Computed values

hexagonal MgCo5 (P-62m, No. 189), lattice parameters set to MgRh5 values by HSEsol => density of states N(E) averaged over approximately E_F ± 0.2 eV 0.414 states/eV per atom, spin polarisation near the Fermi level -42.16 %
hexagonal Hf2ZnC (P63/mmc, No. 194) by r2SCAN+SOC => density of states N(E) averaged over approximately E_F ± 0.2 eV 0.490 states/eV per atom
orthorhombic Sb3Ga2PAs4 (Imm2, No. 44) by LDA => density of states N(E) averaged over approximately E_F ± 0.2 eV 0.321 states/eV per atom
tetragonal ZrNiCuSi2 (I-4m2, No. 119), +2.4% axial strain in the [100] direction by LDA => density of states N(E) averaged over approximately E_F ± 0.2 eV 0.284 states/eV per atom, strain energy per atom 4.884 meV/atom, uniaxial stress (tension positive) 4.976 GPa
hexagonal TiMo3Ru4 (P-6m2, No. 187) by r2SCAN => density of states N(E) averaged over approximately E_F ± 0.2 eV 1.061 states/eV per atom
InGaNBi (Pmn21) by r2SCAN+SOC => density of states N(E) averaged over approximately E_F ± 0.2 eV 0.131 states/eV per atom
tetragonal Hf2Ta2CN3 (P4mm, No. 99), lattice parameters set to Hf2Zr2CN3 values by HSE06 => density of states N(E) averaged over approximately E_F ± 0.2 eV 0.320 states/eV per atom
tetragonal EuAg2Zn2 (I4/mmm, No. 139) by r2SCAN => density of states N(E) averaged over approximately E_F ± 0.2 eV 0.711 states/eV per atom, spin polarisation near the Fermi level 37.59 %, largest atomic spin magnetic moment 6.927 μ_B
monoclinic TiSn2Se6 (C2/m, No. 12) by SCAN+rVV10 => density of states N(E) averaged over approximately E_F ± 0.2 eV 0.127 states/eV per atom
YCo2SiP (I4mm) by r2SCAN+SOC => density of states N(E) averaged over approximately E_F ± 0.2 eV 0.420 states/eV per atom, largest atomic spin magnetic moment 0.709 μ_B, largest orbital moment magnitude on any atom 0.022 μ_B
tetragonal SrPt2ZnGa (I-4m2, No. 119) by PBEsol => density of states N(E) averaged over approximately E_F ± 0.2 eV 0.430 states/eV per atom, polarization-averaged intraband plasma energy 5.520 eV, ω_p (basal plane) 5.673 eV, ħω_p,c 5.202 eV, bulk resistivity × MFP, directional mean 12.57 10⁻¹⁶ Ω m², in-plane ρ_0 × λ (⊥ c) 11.76 10⁻¹⁶ Ω m²
tetragonal NiAg8 (I4/mmm, No. 139) by HSE06 => density of states N(E) averaged over approximately E_F ± 0.2 eV 0.250 states/eV per atom
monoclinic Ge5C3 (Cm, No. 8), (001) biaxial strain, ε = +1% by v2-sregTM => density of states N(E) averaged over approximately E_F ± 0.2 eV 0.093 states/eV per atom
tetragonal Sr2PdAuN (P4/mmm, No. 123), lattice parameters set to Sr2PdCuN values by MS-B86bl => density of states N(E) averaged over approximately E_F ± 0.2 eV 0.316 states/eV per atom
L12 Ni3Ge by PBEsol => density of states N(E) averaged over approximately E_F ± 0.2 eV 0.590 states/eV per atom, Fermi-surface average of v_F 1.449 10⁵ m/s
cubic K2TaRuO6 (Fm-3m, No. 225) by r2SCAN (remark: doubtful: the cells may be in different spin or electronic states, so their differences needn't come from the stated change) => density of states N(E) averaged over approximately E_F ± 0.2 eV 0.173 states/eV per atom
BaHfBi2 (R-3m), +2% biaxial strain in the (0001) plane by LDA (VWN) => density of states N(E) averaged over approximately E_F ± 0.2 eV 0.258 states/eV per atom, Fermi-surface average of v_F 5.068 10⁵ m/s
tetragonal MnAu2 (I4/mmm, No. 139), lattice parameters set to TiAu2 values by r2SCAN+rVV10 => density of states N(E) averaged over approximately E_F ± 0.2 eV 0.328 states/eV per atom, Fermi-surface average of v_F 8.478 10⁵ m/s, spin polarisation near the Fermi level -14.87 %, largest atomic spin magnetic moment 4.212 μ_B; vs expt.: unstrained MnAu2 (tetragonal, I4/mmm): ordered moment 3.04 μB (for Mn, 290 K)
LaInAl (P63/mmc) by vdW-DF-cx (remark: doubtful) => density of states N(E) averaged over approximately E_F ± 0.2 eV 0.557 states/eV per atom
hexagonal AuSn (P6/mmm, No. 191), lattice parameters set to CuSn values by vdW-DF2 (remark: doubtful) => density of states N(E) averaged over approximately E_F ± 0.2 eV 0.459 states/eV per atom
tetragonal Mo2RhNi (P4/mmm, No. 123) by PBEsol => density of states N(E) averaged over approximately E_F ± 0.2 eV 0.841 states/eV per atom, Fermi-surface average of v_F 3.588 10⁵ m/s, Voigt–Reuss–Hill shear modulus 125.9 GPa, Young's modulus (Voigt–Reuss–Hill average) 328.2 GPa, elastic constant C11 365.2 GPa, elastic constant C12 256.6 GPa
cubic Pt7Ag (Fm-3m, No. 225) by BLYP => density of states N(E) averaged over approximately E_F ± 0.2 eV 1.317 states/eV per atom
orthorhombic GeSiC (Imm2, No. 44) by PBEsol => density of states N(E) averaged over approximately E_F ± 0.2 eV 0.107 states/eV per atom
A15 Ta3Au (Pm-3n, No. 223), (001) biaxial strain, ε = -1% by r2SCAN => density of states N(E) averaged over approximately E_F ± 0.2 eV 1.381 states/eV per atom, strain energy per atom 5.133 meV/atom, average of the two in-plane principal stresses (tension taken as positive) -4.762 GPa
hexagonal CuZrSn (P63mc, No. 186) by PBEsol => density of states N(E) averaged over approximately E_F ± 0.2 eV 0.405 states/eV per atom, Voigt–Reuss–Hill shear modulus 69.10 GPa, Young's modulus (Voigt–Reuss–Hill average) 173.7 GPa, elastic constant C11 220.6 GPa, elastic constant C12 86.76 GPa, elastic constant C13 76.33 GPa
rhombohedral Y2Pt3Cu (R-3m, No. 166) by HSE06 => density of states N(E) averaged over approximately E_F ± 0.2 eV 0.424 states/eV per atom
Sc2Zr2Au (I4/mmm) by HSE06 => density of states N(E) averaged over approximately E_F ± 0.2 eV 1.034 states/eV per atom
orthorhombic CaLuGaSi (Amm2, No. 38) by vdW-DF => density of states N(E) averaged over approximately E_F ± 0.2 eV 0.701 states/eV per atom
trigonal WAlC2 (P3m1, No. 156) by HSE06 => density of states N(E) averaged over approximately E_F ± 0.2 eV 0.330 states/eV per atom, Fermi-surface average of v_F 3.802 10⁵ m/s
cubic TiNb (Fd-3m, No. 227) by LDA => density of states N(E) averaged over approximately E_F ± 0.2 eV 1.907 states/eV per atom, Fermi-surface average of v_F 3.492 10⁵ m/s
tetragonal CaIrSn (P4/nmm, No. 129), 4.5 GPa by r2SCAN+SOC => density of states N(E) averaged over approximately E_F ± 0.2 eV 0.459 states/eV per atom
cubic MgTaRh2 (Fm-3m, No. 225) by WC => density of states N(E) averaged over approximately E_F ± 0.2 eV 0.767 states/eV per atom, Fermi-surface average of v_F 3.083 10⁵ m/s